{"formula": "MoO(C6H6) adsorbed on O-precovered Mo(110) with 10.7 O atoms per nm²", "case": "in-plane cell area 1.12 nm²", "xc": "r²SCAN+rVV10//rev-vdW-DF2", "remark": "the same calculation in rev-vdW-DF2 missed its lab check on clean surfaces; the layer rearranges into a higher form than its reference, and a lower one may exist; the layer has a lower arrangement that the search missed", "energy of formation from Mo(s), CH4(g), H2O(g) and H2(g) [eV]": 5.08}
{"formula": "ZnGaInO4", "sg": "P2/m, #10", "case": "Hg at the Ga position, ordered cations, spin moment of 1 μB in the 0 charge state and 0 μB in the -1 charge state", "xc": "HSE06 hybrid DFT", "ε(0/-) − Ev [eV]": 1.20, "Ec − ε(0/-) [eV]": 1.82}
{"formula": "gas-phase reaction Ge2H4⁻ → GeH2GeH + H⁻", "case": "parent molecule: digermene", "xc": "ωB97M-V//ωB97X-D3(BJ)", "remark": "not checked against measurements", "ΔE of dissociation at 0 K [eV]": 3.55}
{"formula": "an isolated pair of neutral Na and Zr atoms", "case": "lowest electronic state found, head-on collision, by centre-of-mass energy", "xc": "scalar-relativistic Hartree-Fock", "remark": "not checked against measurements", "minimum interatomic separation R_min in a collision at 1 eV [Å]": 2.425, "minimum interatomic separation R_min in a collision at 3 eV [Å]": 2.001, "minimum interatomic separation R_min in a collision at 10 eV [Å]": 1.597, "minimum interatomic separation R_min in a collision at 30 eV [Å]": 1.292, "minimum interatomic separation R_min in a collision at 100 eV [Å]": 0.956, "minimum interatomic separation R_min in a collision at 300 eV [Å]": 0.701}
{"formula": "amorphous In-Ga-Zn oxide (In:Ga:Zn = 2:1:1)", "case": "Ga atom (with a share of the trapped electrons; neighbours O at 1.85, 1.87 and 1.96 Å; nearest metal In at 2.74 Å; 3.33 Å from the defect) at interstitial H (charge -1; as a hydroxyl; nearest metals In at 2.5 Å, In at 2.7 Å, Zn at 2.7 Å, In at 2.8 Å and Ga at 3.0 Å)", "xc": "r2SCAN meta-GGA", "remark": "a learned potential made the glass; metals trap two of the electrons, and in HSE06 such forms are almost never as stable as charge +1; includes a lasting rearrangement of the glass", "s-electron gain inside the atomic sphere vs. the same atom with no defect": 0.06}
{"formula": "the gas-phase reaction TiHCl3 → TiHCl2 + Cl", "xc": "PBE0-D3(BJ)", "bond dissociation energy at 298 K (as an enthalpy) [kJ/mol]": 402.4, "molar reaction entropy Δ_rS_m at 298 K and 1 bar [J/(mol K)]": 145}
{"formula": "an adatom of Al on free-standing monolayer h-BN", "xc": "r²SCAN+rVV10", "remark": "the conduction band edge is a weakly bound state; such values missed their lab check", "Ec − ε(+/0) [eV]": 3.27, "Ec − ε(0/-) [eV]": 0.43}
{"formula": "thermal ALD of IrAl on Al/Ir-terminated IrAl(110) from IrCl(CO)3, then AlH(CH3)2", "case": "doses: 10 Pa for 2 s then 100 Pa for 10 s, with 5 s purges", "xc": "a mean-field microkinetic model on optB88-vdW//rev-vdW-DF2 (worse than guessing on published processes)", "remark": "this model missed its lab check; growth from the precursor alone may be false; the model has no sink for the precursor's carbon, so any that stays limits growth; saturation is unsure, as dense layers rebuild the surface; self-limited growth, off the film's composition, with solid C favoured; not yet steady", "net GPC (Al, 100 °C) [atoms/nm²]": 0.076, "net GPC (Ir, 100 °C) [atoms/nm²]": 0.24}
{"formula": "bare tungsten(110)", "case": "Mo(CO)6 adsorbed on a full inhibitor layer of 1,2,4-triazole (bound by triazole → C2H3N3*; 2.7 per nm²), A = 1.48 nm² per cell", "xc": "r²SCAN+rVV10", "shortest oxygen–tungsten distance, from the molecule to the surface [Å]": 2.22, "h(Mo) of the precursor above the uppermost heavy atom of the unperturbed layer [Å]": 3.1, "Bader net charge of the adsorbate [e]": -0.19}
{"formula": "a-Si3N4 slab terminated by NH2 (4.3 nm⁻²) and NH (4.3 nm⁻²)", "case": "reaction N-H* + Mo(NMe2)4 → N-Mo(NMe2)3* + HNMe2 (Mo(NMe2)4 = tetrakis(dimethylamido)molybdenum) at a full inhibitor layer of acetylacetone (enol) (bound by Hacac + NH2* → C5H7O2* + NH3; 3.4 per nm²), less one molecule per cell,, 10 Pa gas pressure, 1.16 nm² cell", "xc": "transition-state theory on rev-vdW-DF2//r²SCAN+rVV10", "remark": "not checked against measurements; its edge-sharing tetrahedra may be unusually reactive; its electronic state is in doubt; one patch of a glass that a learned potential made; the slab has a lower form; with estimated vibrations", "lg(r_net / s⁻¹) per site, competing pathways excluded, T = 150 °C": -37.2, "lg(r_net / s⁻¹) per site, competing pathways excluded, T = 250 °C": -30.7, "lg(r_net / s⁻¹) per site, competing pathways excluded, T = 350 °C": -26.2}
{"formula": "amorphous GaZnO_x (Ga/Zn = 2/1)", "case": "H atom (neighbours Ga at 1.73 Å (which has 3 O), Zn at 1.83 Å (3 O), Ga at 2.13 Å (4 O); nearest O at 2.46 and 2.62 Å; H at 1.77 Å) at an O vacancy holding two H (charge +1; as two H on metals; the missing O was bonded to 2 Ga and 1 Zn; nearest metals Zn at 1.8 Å, Ga at 1.9 Å, Ga at 2.2 Å, Ga at 3.0 Å and Ga at 3.3 Å)", "xc": "r2SCAN meta-GGA", "remark": "a learned potential made the glass; the structure isn't a minimum in HSE06; this form is never the stable one in HSE06", "¹H a_iso [MHz]": 464, "¹H A-tensor principal value (smallest by absolute value) [MHz]": 460, "¹H hyperfine interaction along the principal axis of second-strongest coupling [MHz]": 460, "principal value of A(¹H) with the largest magnitude [MHz]": 473}
{"formula": "a-TiO2 (4.1 OH/nm²)", "case": "tetrakis(dimethylamido)hafnium adsorbed on a full inhibitor layer of bis(dimethylamino)dimethylsilane (bound by SiMe2(NMe2)2 + H* → SiC4H12N* + C2H7N; 2.0 per nm²), A = 1.46 nm² per cell", "xc": "transition-state theory on rev-vdW-DF2//r²SCAN+rVV10", "remark": "not checked against measurements; one patch of a glass that a learned potential made; with estimated vibrations", "Arrhenius parameter Ea of molecular desorption at 250 °C [eV]": 0.64, "lg(k_des/s⁻¹), molecular desorption, T = 150 °C": 11.4, "lg(k_des/s⁻¹), molecular desorption, T = 250 °C": 12.9}
{"formula": "conversion of HF and SiH(OH)(SiH3)(OSiH3) to SiF(OH)(SiH3)(OSiH3) and H2 in an aqueous medium", "case": "1 mol dm⁻³ in pure water, undissociated forms, no explicit solvent", "xc": "ωB97M-V/C-PCM//B3LYP-D4", "remark": "checked against only a few measurements", "Gibbs free energy of reaction at 25 °C [kJ/mol]": -132.3}
{"formula": "Ru(0001) B step with a triangular microfacet, Ge at every third edge position and a single Ru adatom at it", "xc": "transition-state theory on r²SCAN+rVV10 with PBEsol's prefactor", "remark": "this method missed its lab check on barriers; the adatom is metastable, as it's lower once it enters or rearranges the surface; the program warned about an electronic state; functionals disagree on its spin; the slab's magnetism may be an artefact; the added element's arrangement is assumed; the prefactor is assumed, and may be tenfold off; only a scale, as the barrier is under 3 kT", "rate constant k(25 °C) per path for descent of the step by the exchange mechanism [s⁻¹]": 2.6e+11, "rate constant k(100 °C) per path for descent of the step by the exchange mechanism [s⁻¹]": 4.3e+11, "rate constant k(250 °C) per path for descent of the step by the exchange mechanism [s⁻¹]": 7.9e+11, "rate constant k(400 °C) per path for descent of the step by the exchange mechanism [s⁻¹]": 1.1e+12}
{"formula": "silanol-terminated SiO2 (α-cristobalite, (101) face) with 4.9 single ≡Si–OH sites per nm²", "case": "C atom (in C8H19HfN2; bonded to H, N, C and Hf) of the adsorbed product of the step O-Hf(NEt2)3* → O-Hf(NEt2)(NEtCHMe)* + HNEt2 (earlier: Hf(NEt2)4 binds at O-H and loses NEt2 as HNEt2), coverage 0.61 × 10¹⁴ cm⁻²", "xc": "r²SCAN+rVV10", "remark": "the product may have lower forms", "interatomic distance between bonded C and H atoms [Å]": 1.10, "interatomic distance between bonded C and N atoms [Å]": 1.47, "r(C-C) [Å]": 1.52, "interatomic distance between bonded C and Hf atoms [Å]": 2.19, "height above the topmost non-hydrogen atom of the adsorbate-free surface [Å]": 2.7}
{"formula": "2×1-reconstructed Si(100) with both atoms of each dimer terminated by one H apiece", "case": "GeH4 adsorbed, A = 1.18 nm² per cell", "xc": "HSE06-D3(BJ)//r²SCAN+rVV10", "remark": "not checked against measurements", "E_ads of the molecule (negative = bound) [eV]": -0.29}